Cs2PbF6 (cesium lead fluoride) (P-3m1) was studied in DFT (r2SCAN), where its electron density of states mass equals 1.1 m_e, its effective density of conduction states at 300 K equals 3e+19 per cm³, its distance to the next conduction band equals 4.88 eV, its hole mass equals 17 m_e, its hole density of states mass equals 27 m_e and its effective density of valence states at 300 K equals 3.4e+21 per cm³.
Within r²SCAN+rVV10, C16H13BrO (P-1) is found to have an electron density of states mass of 6.7 m_e, an effective density of conduction states at 300 K of 4.3e+20 per cm³, a distance to the next conduction band of 0.31 eV, a hole mass of 41 m_e, a hole density of states mass of 19 m_e and an effective density of valence states at 300 K of 2e+21 per cm³.
BaZnNpO5 (barium zinc neptunium oxide) (C2/c) was studied in DFT (r2SCAN), where its electron density of states mass equals 3.9 m_e, its effective density of conduction states at 300 K equals 1.9e+20 per cm³, its distance to the next conduction band of its spin equals 0.03 eV, its hole density of states mass equals 41 m_e, its effective density of valence states at 300 K equals 6.7e+21 per cm³ and its distance to the next valence band of its spin equals 0.31 eV.
Within DFT (r2SCAN), Ca2Mg3H10 (C2/m) is found to have an electron density of states mass of 0.97 m_e, an effective density of conduction states at 300 K of 2.4e+19 per cm³, a distance to the next conduction band of 0.53 eV, a hole mass of 1.0 m_e, a hole density of states mass of 1.7 m_e and an effective density of valence states at 300 K of 5.4e+19 per cm³.
Within DFT (r2SCAN), AgRuO4F (C2/m) is found to have an electron density of states mass of 3.8 m_e, an effective density of conduction states at 300 K of 1.9e+20 per cm³, a distance to the next conduction band of 0.01 eV, a hole mass of 1.5 m_e, a hole density of states mass of 6.9 m_e and an effective density of valence states at 300 K of 4.6e+20 per cm³.
Rb2CoO3 (rubidium cobalt oxide) (Cmce) was studied in r²SCAN+U, where its electron density of states mass equals 17 m_e, its effective density of conduction states at 300 K equals 1.8e+21 per cm³, its distance to the next conduction band of its spin equals 0.00 eV, its hole mass equals 42 m_e, its hole density of states mass equals 24 m_e and its effective density of valence states at 300 K equals 2.9e+21 per cm³.
Within r²SCAN+rVV10, C14H14B2N2NiO8S4 (P-1) is found to have an electron density of states mass of 7.0 m_e, an effective density of conduction states at 300 K of 4.6e+20 per cm³, a distance to the next conduction band of 0.22 eV, a hole mass of 6.4 m_e, a hole density of states mass of 7.2 m_e and an effective density of valence states at 300 K of 4.9e+20 per cm³.
Within r²SCAN+rVV10, CsNaTcI6 (cesium sodium technetium iodide) (P312) is found to have an electron density of states mass of 9.1 m_e, an effective density of conduction states at 300 K of 6.8e+20 per cm³, a distance to the next conduction band of its spin of 0.00 eV, a hole mass of 13 m_e, a hole density of states mass of 9.9 m_e and an effective density of valence states at 300 K of 7.8e+20 per cm³.
Within r²SCAN+U, Ca2WMoO6 (calcium tungsten molybdenum oxide) (P2_1/c) is found to have an electron density of states mass of 2.4 m_e, an effective density of conduction states at 300 K of 9.1e+19 per cm³, a distance to the next conduction band of its spin of 0.04 eV, a hole mass of 4.3 m_e, a hole density of states mass of 5.7 m_e and an effective density of valence states at 300 K of 3.4e+20 per cm³.
Within DFT (r2SCAN), 4H-zinc sulfide is found to have an electron density of states mass of 0.20 m_e, an effective density of conduction states at 300 K of 2.3e+18 per cm³, a distance to the next conduction band of 0.88 eV, a hole mass of 1.1 m_e, a hole density of states mass of 1.8 m_e and an effective density of valence states at 300 K of 6e+19 per cm³. Measurements on ZnS (phase not stated) find a hole mass of 0.58 m_e (300 K, zincblende and wurtzite not distinguished).
K5UO5 (potassium uranium oxide) (C2/m) was studied in r²SCAN+U, where its electron density of states mass equals 0.93 m_e, its effective density of conduction states at 300 K equals 2.3e+19 per cm³, its distance to the next conduction band of its spin equals 1.12 eV, its hole density of states mass equals 31 m_e, its effective density of valence states at 300 K equals 4.4e+21 per cm³ and its distance to the next valence band of its spin equals 1.24 eV.
C4H3BF2LiNO4 (Pnma) was studied in r²SCAN+rVV10, where its electron density of states mass equals 14 m_e, its effective density of conduction states at 300 K equals 1.3e+21 per cm³, its distance to the next conduction band equals 0.00 eV, its hole mass equals 4.6 m_e, its hole density of states mass equals 15 m_e and its effective density of valence states at 300 K equals 1.4e+21 per cm³.
Within r²SCAN+U+rVV10, CsCrVI6 (cesium chromium vanadium iodide) (P312) is found to have an electron density of states mass of 7.8 m_e, an effective density of conduction states at 300 K of 5.4e+20 per cm³, a distance to the next conduction band of its spin of 0.01 eV, a distance to the conduction bottom of the other spin of 1.87 eV, a hole mass of 20 m_e and a hole density of states mass of 9.4 m_e.
silica (C222_1) was studied in DFT (r2SCAN), where its electron density of states mass equals 0.55 m_e, its effective density of conduction states at 300 K equals 1e+19 per cm³, its distance to the next conduction band equals 2.21 eV, its hole mass equals 2.8 m_e, its hole density of states mass equals 6.9 m_e and its effective density of valence states at 300 K equals 4.5e+20 per cm³.
MgMnIn4S8 (magnesium manganese indium sulfide) (R3m) was studied in DFT (r2SCAN), where its electron density of states mass equals 0.16 m_e, its effective density of conduction states at 300 K equals 1.7e+18 per cm³, its distance to the next conduction band of its spin equals 0.58 eV, its hole mass equals 1.1 m_e, its hole density of states mass equals 2.0 m_e and its effective density of valence states at 300 K equals 7e+19 per cm³.
lithium hexafluoroantimonate (R-3) was studied in DFT (r2SCAN), where its electron density of states mass equals 1.0 m_e, its effective density of conduction states at 300 K equals 2.5e+19 per cm³, its hole mass equals 18 m_e, its hole density of states mass equals 37 m_e, its effective density of valence states at 300 K equals 5.6e+21 per cm³ and its distance to the next valence band equals 0.00 eV.
KLiRhF6 (potassium lithium rhodium fluoride) (P312) was studied in DFT (r2SCAN), where its electron density of states mass equals 6.5 m_e, its effective density of conduction states at 300 K equals 4.1e+20 per cm³, its distance to the next conduction band of its spin equals 2.59 eV, its distance to the conduction bottom of the other spin equals 2.39 eV, its hole mass equals 21 m_e and its hole density of states mass equals 13 m_e.
Within DFT (r2SCAN), Na4Zr2Si3O12 (R-3c) is found to have an electron density of states mass of 0.56 m_e, an effective density of conduction states at 300 K of 1.1e+19 per cm³, a distance to the next conduction band of 0.07 eV, a hole mass of 2.2 m_e, a hole density of states mass of 2.5 m_e and an effective density of valence states at 300 K of 9.9e+19 per cm³.
Mn6OF11 (Cm) was studied in r²SCAN+U, where its electron density of states mass equals 1.8 m_e, its effective density of conduction states at 300 K equals 6.1e+19 per cm³, its distance to the next conduction band of its spin equals 3.78 eV, its distance to the conduction bottom of the other spin equals 2.56 eV, its hole mass equals 5.3 m_e and its hole density of states mass equals 4.6 m_e.
GaSiAsSe (P3m1) was studied in r²SCAN+rVV10, where its electron density of states mass equals 1.6 m_e, its effective density of conduction states at 300 K equals 4.9e+19 per cm³, its distance to the next conduction band equals 0.32 eV, its hole mass equals 0.34 m_e, its hole density of states mass equals 0.59 m_e and its effective density of valence states at 300 K equals 1.1e+19 per cm³.
Within r²SCAN+rVV10, Sc(NH3)Cl3 (P-1) is found to have an electron density of states mass of 7.5 m_e, an effective density of conduction states at 300 K of 5.1e+20 per cm³, a distance to the next conduction band of 0.00 eV, a hole mass of 2.2 m_e, a hole density of states mass of 3.8 m_e and an effective density of valence states at 300 K of 1.9e+20 per cm³.
Rb2NiAuO4 (Cm) was studied in r²SCAN+U, where its electron density of states mass equals 28 m_e, its effective density of conduction states at 300 K equals 3.7e+21 per cm³, its distance to the next conduction band of its spin equals 0.18 eV, its hole mass equals 3.2 m_e, its hole density of states mass equals 5.8 m_e and its effective density of valence states at 300 K equals 3.5e+20 per cm³.
chromium arsenate (Imma) was studied in r²SCAN+U, where its electron density of states mass equals 3.8 m_e, its effective density of conduction states at 300 K equals 1.8e+20 per cm³, its distance to the next conduction band of its spin equals 0.00 eV, its distance to the conduction bottom of the other spin equals 0.18 eV, its hole mass equals 22 m_e and its hole density of states mass equals 15 m_e.
Within r²SCAN+rVV10, ordered Ca3Sb0.5As1.5 (Cmc2_1) is found to have an electron density of states mass of 0.37 m_e, an effective density of conduction states at 300 K of 5.7e+18 per cm³, a distance to the next conduction band of 0.30 eV, a hole mass of 1.2 m_e, a hole density of states mass of 2.4 m_e and an effective density of valence states at 300 K of 9.4e+19 per cm³.